The (10-11) surface plane of dibarium nitride (Ba2N) (R-3m) (13.4 Å slab) was studied in r2SCAN, where its average nearest-neighbor distance equals 2.646 Å, its slab thickness between the outermost nuclei equals 11.84 Å and its smallest interatomic separation equals 2.569 Å.
the (100) ScHfIr2 surface (I4/mmm) (6.6 Å slab) was studied in r2SCAN, where its average nearest-neighbor distance equals 2.745 Å, its slab thickness between the outermost nuclei equals 4.796 Å and its smallest interatomic separation equals 2.666 Å.
the (100) SrRh2Zn2 surface (I4/mmm) (4.3 Å slab) was studied in r2SCAN, where its average nearest-neighbor distance equals 2.566 Å, its slab thickness between the outermost nuclei equals 2.449 Å and its smallest interatomic separation equals 2.436 Å.
Within r2SCAN, the (11-20) surface of V4ZnGeC2 (P-6m2) (7.3 Å film) is found to have an average nearest-neighbor distance of 2.107 Å, a slab thickness between the outermost nuclei of 6.469 Å and a smallest interatomic separation of 1.909 Å.
Within r2SCAN, the (110) TiTcCoSn surface (F-43m) (6.5 Å slab) is found to have an average nearest-neighbor distance of 2.560 Å, a slab thickness between the outermost nuclei of 4.874 Å and a smallest interatomic separation of 2.493 Å.
Within r2SCAN, the (110) Ta4WRu surface (P4/mmm) (9.0 Å slab) is found to have an average nearest-neighbor distance of 2.683 Å, a slab thickness between the outermost nuclei of 6.728 Å and a smallest interatomic separation of 2.560 Å.
Within r2SCAN, the (100) CePdAl3 surface (I4mm) (10.6 Å slab) is found to have an average nearest-neighbor distance of 2.605 Å, a slab thickness between the outermost nuclei of 8.774 Å and a smallest interatomic separation of 2.403 Å.
The (001) surface of ScNi4As2 (P42/mnm) (7.4 Å film) was studied in r2SCAN, where its average nearest-neighbor distance equals 2.370 Å, its slab thickness between the outermost nuclei equals 5.913 Å and its smallest interatomic separation equals 2.278 Å.
the (010) TaWMo2 surface (Immm) (11.2 Å slab) was studied in r2SCAN, where its average nearest-neighbor distance equals 2.710 Å, its slab thickness between the outermost nuclei equals 9.070 Å and its smallest interatomic separation equals 2.669 Å.
Within PBEsol, a (001) film of Nb2Ru (about 10 Å thick, with Ta for the outermost Nb) is found to have an average nearest-neighbor distance of 2.669 Å, a thickness t measured between outermost atomic centres of 7.640 Å and a substituent–host nearest-neighbor distance in the film of 2.627 Å.
Within PBEsol, the (110) FeNi5 surface (P4/mmm) (10.4 Å slab) is found to have an average nearest-neighbor distance of 2.422 Å, a slab thickness between the outermost nuclei of 8.766 Å and a smallest interatomic separation of 2.400 Å.
Within r2SCAN, the (11-20) CoPt surface (R3m) (5.3 Å slab) is found to have an average nearest-neighbor distance of 2.456 Å, a slab thickness between the outermost nuclei of 4.097 Å and a smallest interatomic separation of 2.255 Å.
The (010) surface of MgZn2O3 (Cc) (9.6 Å film) was studied in HSE06, where its average nearest-neighbor distance equals 1.924 Å, its slab thickness between the outermost nuclei equals 8.038 Å and its smallest interatomic separation equals 1.849 Å.
the (100) ordered CdSe0.6Te0.4 surface (I-4m2) (8.8 Å slab) was studied in HSE06, where its average nearest-neighbor distance equals 2.652 Å, its slab thickness between the outermost nuclei equals 7.782 Å and its smallest interatomic separation equals 2.598 Å.
Within r2SCAN, the (100) CaPt2GeSi surface (P4/nmm) (8.5 Å slab) is found to have an average nearest-neighbor distance of 2.541 Å, a slab thickness between the outermost nuclei of 6.801 Å and a smallest interatomic separation of 2.333 Å.
Within r2SCAN, the (0001) Ti2Pd2Sn surface (R-3m) (4.7 Å slab) is found to have an average nearest-neighbor distance of 2.632 Å, a slab thickness between the outermost nuclei of 2.713 Å and a smallest interatomic separation of 2.574 Å.